Task: estimate the rigid-ion Morse (force field) result for the B1 OZn (110) surface (9.1 Å thick film).
Answer: surface energy γ 1.94 J m⁻²

Q: What does SevenNet-l3i5 (machine-learned potential) give for the CoGeIrTi (100) surface [I4̄m2] (9.6 Å thick film)?
A: The surface energy γ is 1.57 J m⁻².

Q: What does r²SCAN give for the TiV₅ (100) surface [Cmmm] (10.8 Å thick film)?
A: The surface energy γ is 2.47 J m⁻².

Q: What does r²SCAN give for the CFe₂Si₂Zr₂ (100) surface [C2/m] (7.9 Å thick film) (remark: doubtful: it includes the strain energy of another functional's geometry)?
A: The surface energy γ is 2.48 J m⁻².

Q: What does r2SCAN+rVV10+SOC give for the AgSbSe (010) surface [Pnma] (10.7 Å thick film) (remark: doubtful: it includes the strain energy of another functional's geometry)?
A: The surface energy γ is 0.47 J m⁻².

Task: estimate the HSE06 result for the 9R Cu (0001) surface (12.4 Å thick film) (remark: doubtful: it includes the strain energy of another functional's geometry).
Answer: surface energy γ 1.31 J m⁻²
Measurements on Cu (Fm-3m) find a mean surface energy of 1.7 J/m² (approximate, solid-vapour).

Q: What does PBEsol give for the AlCu₂Ni (100) surface [I4̄m2] (3.6 Å thick film)?
A: The surface energy γ is 1.98 J m⁻².

Q: What does rMS-RPBEl give for the (010) surface of SrPt2SnAs [P21/m] (4.5 Å film)?
A: The surface energy γ is 0.63 J m⁻².

Q: What does SevenNet-l3i5 (machine-learned potential) give for the As₂La₃P (001) surface [Immm] (12.9 Å thick film)?
A: The surface energy γ is 1.00 J m⁻².

Task: estimate the PBEsol result for the K₂O₄PTl (100) surface [Imm2] (14.2 Å thick film).
Answer: surface energy γ 0.42 J m⁻²

Task: estimate the HSE06 result for the Cu₄S₄Zr (001) surface [I4̄2m] (21.4 Å thick film).
Answer: surface energy γ 0.19 J m⁻²

Q: What does PBEsol give for the CaMn₂Sb₂ (112̄0) surface [P3̄m1] (6.3 Å thick film) (remark: not the ground state)?
A: The surface energy γ is 0.65 J m⁻².